Calculated properties

Calculations on polar orthorhombic (space group No. 29) HfO<sub>2</sub> with Si on 6.25% of cation sites and uncompensated V_O on 3.12% of the O sublattice (zero pressure, single Hf<sub>30</sub>Si<sub>2</sub>O<sub>62</sub> SQS realization, uniform (no nucleation or domain walls) switching through the tetragonal phase) with HSE06 on r²SCAN+rVV10 geometries (remark: not checked against measurements; the tetragonal structure is distorted) yield an energy barrier to polarisation reversal, ΔE<sub>b</sub> of 56.7 meV per formula unit.
Calculations on GaN (wurtzite), Y content 16.7% of cation sites ((0001) film, -2% biaxial strain, Ga<sub>40</sub>Y<sub>8</sub>N<sub>48</sub> SQS cell, homogeneous polarization switching via the h-BN-like structure) with DFT (PBEsol) (remark: not checked against measurements) yield an energy barrier to polarisation reversal, ΔE<sub>b</sub> of 498.4 meV per formula unit and an energy difference between the reversed and initial states at fixed dopant positions of 3.8 meV per formula unit.
Calculations on polar orthorhombic (Pca21) HfO2 with Ti on 6.25% of the cation sites ((111) film at +2% biaxial strain, one quasi-random Hf30Ti2O64 cell, lowest unconstrained path found for polarization reversal in 32 formula units) with DFT-LDA (remark: not checked against measurements) yield an energy barrier to polarisation reversal, ΔE<sub>b</sub> of 33.4 meV per formula unit.
Calculations on HfO<sub>2</sub>:Ni (Pca2₁, 3.12% cation-site substitution, 1.56% of O sites vacant for charge balance) (stress-free, one Hf<sub>31</sub>NiO<sub>63</sub> SQS, homogeneous ferroelectric reversal, oxygen shifting across the cation planes via the Pbcm phase) with DFT (PBEsol) (remark: not checked against measurements) yield an energy barrier to polarisation reversal, ΔE<sub>b</sub> of 167.1 meV per formula unit, an energy difference between the reversed and initial states at fixed dopant positions of 0.0 meV per formula unit and a P<sub>s</sub> = ΔP/2 along the c axis of 67.4 μC/cm².
With DFT-LDA, we obtain for AlN (wurtzite), In content 33.3% of cation sites (no applied stress, one quasirandom Al<sub>32</sub>In<sub>16</sub>N<sub>48</sub> supercell, single-domain homogeneous reversal by way of the h-BN-type structure) (remark: not checked against measurements) an energy barrier to polarisation reversal, ΔE<sub>b</sub> of 324.9 meV per formula unit, an energy difference between the reversed and initial states at fixed dopant positions of -0.2 meV per formula unit and a P<sub>s</sub> = ΔP/2 along the c axis of 127.8 μC/cm².
Calculations on HfO<sub>2</sub>:Nd (Pca2₁, 6.25% cation-site substitution, 1.56% of O sites vacant for charge balance) (cell relaxed to zero stress, single Hf<sub>30</sub>Nd<sub>2</sub>O<sub>63</sub> SQS, lowest-energy polarization inversion path found with no imposed uniformity, 32 f.u.) with DFT (PBEsol) (remark: not checked against measurements) yield an energy barrier to polarisation reversal, ΔE<sub>b</sub> of 47.7 meV per formula unit.
Calculations on wurtzite GaN with Gd on 41.7% of the cation sites (stress-free, one quasi-random Ga28Gd20N48 cell, lowest unconstrained path found for polarization reversal in 48 formula units) with HSE06 on r²SCAN+rVV10 geometries (remark: not checked against measurements) yield an energy barrier to polarisation reversal, ΔE<sub>b</sub> of 38.9 meV per formula unit.
Calculations on HfO<sub>2</sub> in the polar orthorhombic Pca2_1 phase (-2% biaxially strained (011) film, homogeneous polarization reversal, O ions traversing the metal planes, Pbcm path) with r2SCAN meta-GGA (remark: not checked against measurements) yield an energy barrier to polarisation reversal, ΔE<sub>b</sub> of 175.1 meV per formula unit and a P<sub>s</sub> = ΔP/2 along the c axis of 67.3 μC/cm².
Calculations on wurtzite AlN with Lu on 33.3% of the cation sites ((0001) film at -2% biaxial strain, one quasi-random Al32Lu16N48 cell, uniform polarization reversal through the layered hexagonal structure) with HSE06 on r²SCAN+rVV10 geometries (remark: not checked against measurements) yield an energy barrier to polarisation reversal, ΔE<sub>b</sub> of 466.8 meV per formula unit.
With r²SCAN+rVV10, we obtain for Y,Ce-codoped polar orthorhombic (Pca2_1) HfO<sub>2</sub> with Y on 6.25% and Ce on 3.12% of the cation sites and compensating vacancies on 1.56% of the O sites (cell relaxed to zero stress, single Hf<sub>29</sub>Y<sub>2</sub>CeO<sub>63</sub> SQS, lowest-energy polarization inversion path found with no imposed uniformity, 32 f.u.) (remark: not checked against measurements; the saddle is unconfirmed; may be too low) an energy barrier to polarisation reversal, ΔE<sub>b</sub> of 50.5 meV per formula unit.
With DFT (PBEsol), we obtain for polar orthorhombic (Pca21) ZrO2 with Y on 6.25% of the cation sites and compensating vacancies on 1.56% of the O sites ((001) film at -1% biaxial strain, one quasi-random Zr30Y2O63 cell, lowest unconstrained path found for polarization reversal in 32 formula units) (remark: not checked against measurements) an energy barrier to polarisation reversal, ΔE<sub>b</sub> of 25.5 meV per formula unit.
Calculations on ZrO<sub>2</sub>:Zn (Pca2₁, 9.38% cation-site substitution, 4.69% of O sites vacant for charge balance) (cell relaxed to zero stress, single Zr<sub>29</sub>Zn<sub>3</sub>O<sub>61</sub> SQS, lowest-energy polarization inversion path found with no imposed uniformity, 32 f.u.) with r²SCAN+rVV10 (remark: not checked against measurements) yield an energy barrier to polarisation reversal, ΔE<sub>b</sub> of 49.6 meV per formula unit.